Simulation summary

Task: estimate the HSE06 hybrid DFT result for ordered PbSe0.25S0.75 (space group No. 166).
Answer: theoretical minimum vertical gap between the valence and conduction bands 0.78 eV

Task: estimate the HSE06 hybrid DFT result for Ni2V4O9 (space group No. 9).
Answer: theoretical bandgap energy 1.91 eV

Task: estimate the r2SCAN meta-GGA result for a dilute Mg solute in alpha-FeSi2.
Answer: ΔH_sol(Mg) 0.62 eV, E_sol(Mg) at the solubility limit 0.88 eV and misfit volume of Mg 6.0 Å^3

Task: estimate the r²SCAN+rVV10 result for a (110) slab of ZnInGeAs3 (space group No. 122).
Answer: IP 5.08 eV

Task: estimate the r2SCAN meta-GGA result for a (001) slab of BaTa2Nb2O6 (space group No. 123).
Answer: WF 2.00 eV

Task: estimate the the study of a defect (r²SCAN, against HSE06's band edges) result for an iron-for-silicon substitution in Zn2GeSiP4 (space group No. 82).
Answer: defect formation energy E_f (EF at midgap, most favorable chemical potentials) 1.47 eV and defect formation energy at mid-gap on the lowest-energy site under the most favorable growth conditions 1.47 eV

Q: What does r2SCAN meta-GGA give for a (310) slab of Rb3YF6 (space group No. 139) (remark: perhaps lowered by a distortion)?
A: The surface energy σ is 0.13 J/m².

Task: estimate the r2SCAN meta-GGA result for CeNiCuGe2 (space group No. 129).
Answer: cell volume per atom 16.9 A^3/atom